DFT results

Al$_{3}$Cu$_{2}$CoZrHf$_{2}$ [Amm2] / r2SCAN / ΔE$_{f}$ -0.5 eV per atom